{"compound": "rhombohedral TiTa3C3Si", "space_group": "R3m", "method": "PBEsol", "heat of formation [eV atom⁻¹]": -0.7}
{"compound": "monoclinic ZnSnGeO5", "space_group": "C2/c", "method": "PBEsol", "heat of formation [eV atom⁻¹]": -1.6}
{"compound": "orthorhombic ordered HfSn0.5Ge0.5O4", "space_group": "Pmmm", "method": "SevenNet-0 (machine-learned potential)", "heat of formation [eV atom⁻¹]": -2.6}
{"compound": "monoclinic AsSbSTe2", "space_group": "Cm", "method": "HSE06", "remark": "doubtful: it includes the strain energy of another functional's geometry", "heat of formation [eV atom⁻¹]": 0.1}
{"compound": "RePt2SSe5", "space_group": "P3m1", "method": "MACE-MPA-0 (machine-learned potential)", "remark": "doubtful: it includes the strain energy of another functional's geometry", "heat of formation [eV atom⁻¹]": -0.2}
{"compound": "orthorhombic Na2CuBr4", "space_group": "Cmmm", "method": "r2SCAN", "heat of formation [eV atom⁻¹]": -1.3}
{"compound": "BaSrBi4O8", "space_group": "Cm", "method": "MACE-MPA-0+D3(BJ) (machine-learned potential)", "heat of formation [eV atom⁻¹]": -1.9}
{"compound": "rhombohedral Al4BN4P", "space_group": "R3m", "method": "HSE06", "remark": "doubtful: it includes the strain energy of another functional's geometry", "heat of formation [eV atom⁻¹]": -0.8}
{"compound": "orthorhombic ordered PbSn2Cd0.5Hg0.5Te4", "space_group": "Fmmm", "method": "vdW-DF-C09", "remark": "doubtful: it includes the strain energy of another functional's geometry", "heat of formation [eV atom⁻¹]": -0.3}
{"compound": "tetragonal Hg2ZnS2Se", "space_group": "I4mm", "method": "PBEsol", "heat of formation [eV atom⁻¹]": -0.2}
{"compound": "Ca5Au2", "space_group": "C2/c", "method": "MACE-MPA-0 (machine-learned potential)", "heat of formation [eV atom⁻¹]": -0.6}
{"compound": "Co3Ni", "space_group": "P-6m2", "method": "WC", "heat of formation [eV atom⁻¹]": 0.0}
{"compound": "tetragonal NbZn2Al", "space_group": "P4/mmm", "method": "HSE06", "heat of formation [eV atom⁻¹]": -0.3}
{"compound": "cubic SrAlBr6", "space_group": "Fm-3m", "method": "r²SCAN-L", "heat of formation [eV atom⁻¹]": -1.4}
{"compound": "orthorhombic Zn2Pb3S3Se2", "space_group": "Imm2", "method": "PBEsol", "heat of formation [eV atom⁻¹]": -0.4}
{"compound": "hexagonal MgZr3C2", "space_group": "P63/mmc", "method": "rSCAN", "remark": "doubtful: it includes the strain energy of another functional's geometry", "heat of formation [eV atom⁻¹]": -0.8}
{"compound": "NbIr2Co", "space_group": "Ama2", "method": "PET-OMat-S (machine-learned potential)", "heat of formation [eV atom⁻¹]": -0.4}
{"compound": "tetragonal ordered Ta0.5Nb0.5W2Mo", "space_group": "P-4m2", "method": "PET-OMat-S (machine-learned potential)", "heat of formation [eV atom⁻¹]": -0.1}
{"compound": "Sc3RuCo2Ga3", "space_group": "P-62m", "method": "r2SCAN", "remark": "doubtful", "heat of formation [eV atom⁻¹]": -0.5}
{"compound": "triclinic C56H62Si2", "space_group": "P-1", "method": "SCAN+rVV10", "remark": "doubtful: it includes the strain energy of another functional's geometry", "heat of formation [eV atom⁻¹]": -0.1}
{"compound": "hexagonal BaPt2Ge", "space_group": "P63/mmc", "method": "r2SCAN", "heat of formation [eV atom⁻¹]": -0.8}
{"compound": "rhombohedral V3Cr4", "space_group": "R-3", "method": "MACE-MPA-0 (machine-learned potential)", "heat of formation [eV atom⁻¹]": -0.1}
{"compound": "rhombohedral Au5In", "space_group": "R32", "method": "r2SCAN", "heat of formation [eV atom⁻¹]": -0.1}
{"compound": "enargite Cu3AsS4", "lab value": "formation enthalpy = -179 kJ/mol (enargite, 298.15 K)", "method": "PET-OMAD-S (machine-learned potential)", "heat of formation [eV atom⁻¹]": -0.2}